Calculated properties

We ran SevenNet-l3i5 (machine-learned potential) on a (001)-oriented surface of Co-Pt compound CoPt2 in Cmcm (film thickness 7.6 Å) and found that its γ_surf is 2.01 J m-2.

When a (100)-oriented surface of Pt-Ni-Al compound Pt6Ni5Al in C2/m (film thickness 12.9 Å) is calculated with HSE12 (remark: doubtful: it includes the strain energy of another functional's geometry), the γ_surf is 1.50 J m-2.

We ran PBEsol on NiAs-type CoS (10-10) (film thickness 11.4 Å) and found that its γ_surf is 0.66 J m-2.

We ran PBEsol on the (110) surface of VNi2Al in Fm-3m (10.1 Å film) and found that its γ_surf is 2.17 J m-2.

We ran PBEsol on a (100)-oriented surface of zirconium nickel silicide ZrNi2Si2 in I4/mmm (film thickness 11.2 Å) and found that its γ_surf is 2.52 J m-2.

When the (10-11) surface of Mg3ZnAl3 in P63/m (7.7 Å film) is calculated with AM05 (remark: doubtful: it includes the strain energy of another functional's geometry), the γ_surf is 1.08 J m-2.

We ran HSE06 on a (100)-oriented surface of tungsten aluminum oxide WAlO4 in Cmmm (film thickness 9.5 Å) (remark: doubtful: it includes the strain energy of another functional's geometry) and found that its γ_surf is 2.68 J m-2.

We ran SevenNet-0 (machine-learned potential) on a (110)-oriented surface of Co-Cu-Al compound CoCu3Al in I4mm (film thickness 5.6 Å) and found that its γ_surf is 1.46 J m-2.